Computed values

rSCAN run on BC8 C, -2.4% (110) biaxial strain finished: average electron effective mass = 0.42 m₀; vs experimental value: unstrained C (diamond, Fd-3m): electron mass 0.386 m_e (single crystal, conductivity, time-resolved cyclotron resonance)
r2SCAN+D3(BJ) run on tetragonal LLTO (LaLiTi2O6) (remark: doubtful) finished: average electron effective mass = 0.65 m₀
PBE run on BiSb3Te6, ultrathin sheet, biaxially strained in plane by +3% finished: average electron effective mass = 0.09 m₀
PBEsol run on ScAlN2 (space group P4/mmm), [100]–[001] shear strain: +4.5% finished: average electron effective mass = 0.20 m₀
PBE run on Ga5AlN6 (space group Cm) finished: average electron effective mass = 0.18 m₀
LAK run on SrAgSH (space group P4/nmm), lattice fixed to that of SrAgSF finished: average electron effective mass = 0.34 m₀
PBE run on SnSe, ultrathin sheet (remark: doubtful) finished: average electron effective mass = 0.12 m₀
PBEsol run on MgHfTiO5 (space group Amm2) (remark: doubtful) finished: average electron effective mass = 3.04 m₀
PBE run on GaAl2AsSb2 (space group Pm), [010]–[100] shear strain: +1.5% finished: average electron effective mass = 0.05 m₀
PBE run on Sn4SSe3 (space group Pm) finished: average electron effective mass = 0.18 m₀
PBEsol run on CsMnCl3 (space group R-3m), -1.5% uniaxial strain along [1-100] (remark: not the ground state) finished: average electron effective mass = 1.42 m₀
LDA run on Sn3Ge5Se7Te (space group Pm) finished: average electron effective mass = 0.19 m₀
revTPSS run on Mg3O2S (space group P-3m1) finished: average electron effective mass = 0.27 m₀
PBE run on CdHgZn6S8 (space group P3m1), [11-20]–[1-100] shear strain: +6.75% finished: average electron effective mass = 0.17 m₀
r2SCAN+SOC run on SnSi7C8 (space group P3m1) finished: average electron effective mass = 0.39 m₀
PBEsol run on GaScO3 (space group R3m) finished: average electron effective mass = 0.28 m₀
revPBE run on YSc2InN4 (space group P4mm), at p = 7.5 GPa finished: average electron effective mass = 0.27 m₀
PBE run on ScInAl2N4 (space group I-4) finished: average electron effective mass = 0.32 m₀
r2SCAN run on Sr2HfTiO6 (space group I4/m) (remark: doubtful) finished: average electron effective mass = 0.84 m₀
GLLB-SC run on Ga3TeSeS, sheet, +3% biaxial strain in its plane finished: average electron effective mass = 0.19 m₀
GFN1-xTB (tight binding) run on TiSi4C5 (space group R3m) finished: average electron effective mass = 1.73 m₀
r2SCAN run on SnSe2, sheet finished: average electron effective mass = 0.33 m₀
PBE+D3(BJ) run on Zn2SnGeN4 (space group Pc) finished: average electron effective mass = 0.11 m₀
PBE+D3(BJ) run on WMo2S4Se2 (space group Cm), +1.5% uniaxial strain along [010] (remark: doubtful) finished: average electron effective mass = 0.63 m₀